- TiNb2Pt (P42/mmc), Sc substituting for Ti, 1 in 8: r2SCAN electronic density of states near the Fermi level (within about 0.4 eV) 0.791 states/eV per atom
- Al12Mn (Im-3, cubic): MS-B86bl electronic density of states near the Fermi level (within about 0.4 eV) 0.283 states/eV per atom
- Sn6CuAu3Pd2 (P-3m1, trigonal): HSE06 electronic density of states near the Fermi level (within about 0.4 eV) 0.310 states/eV per atom
- La3Sb (Pm-3m, cubic), Ge_Sb defect, 1/8 substitution: PBEsol electronic density of states near the Fermi level (within about 0.4 eV) 1.131 states/eV per atom
- Ca2PtPd3Si4 (P-4m2), neutral Pt-on-Si antisite (site 1 of 3), 40-atom cell: PBEsol electronic density of states near the Fermi level (within about 0.4 eV) 0.475 states/eV per atom
- AuFe4Ti (F-43m, cubic), Mn_Ti defect, 1/4 substitution: LDA (remark: doubtful) electronic density of states near the Fermi level (within about 0.4 eV) 1.170 states/eV per atom, spin polarisation in the vicinity of the Fermi level -18.73 %, total spin moment per cell 31.59 μ_B, max. atomic spin moment ms 3.167 μ_B
- B2 ZnSc (Pm-3m, cubic), Al_Zn defect, 1/16 substitution: r2SCAN electronic density of states near the Fermi level (within about 0.4 eV) 0.724 states/eV per atom
- PdMo2V3 (P4/mmm, tetragonal): r²SCAN+SOC electronic density of states near the Fermi level (within about 0.4 eV) 0.966 states/eV per atom
- Au3Ni (P4/mmm, tetragonal): LDA (remark: doubtful: the average over energy may be far from the value at the Fermi level itself, and can even change the other way) electronic density of states near the Fermi level (within about 0.4 eV) 0.984 states/eV per atom
- AlAg2Y3 (C2/m, monoclinic): optB88-vdW electronic density of states near the Fermi level (within about 0.4 eV) 0.845 states/eV per atom
- CaZnGe (P-6m2), neutral Ca vacancy (site 1 of 2), 36-atom cell: mBEEF (remark: doubtful: the average over energy may be far from the value at the Fermi level itself, and can even change the other way) electronic density of states near the Fermi level (within about 0.4 eV) 0.258 states/eV per atom
- Al4Co5Nb (P4/mmm, tetragonal), Cu_Co defect (site 2 of 3), 1/20 substitution: r2SCAN electronic density of states near the Fermi level (within about 0.4 eV) 0.416 states/eV per atom
- Pd3RhCa4 (P4/mmm, tetragonal), neutral Rh_Pd defect (site 1 of 3), 32-atom host supercell: HSE06 electronic density of states near the Fermi level (within about 0.4 eV) 0.317 states/eV per atom
- CaPt3P (C2/m), neutral Pt vacancy (9-fold site), 30-atom cell: PBEsol electronic density of states near the Fermi level (within about 0.4 eV) 0.382 states/eV per atom
- TaMoN (P4/nmm): vdW-DF3-opt2 electronic density of states near the Fermi level (within about 0.4 eV) 0.285 states/eV per atom
- NiCaSi3 (I4mm, tetragonal), neutral v_Ca defect, 25-atom host supercell: LDA electronic density of states near the Fermi level (within about 0.4 eV) 0.324 states/eV per atom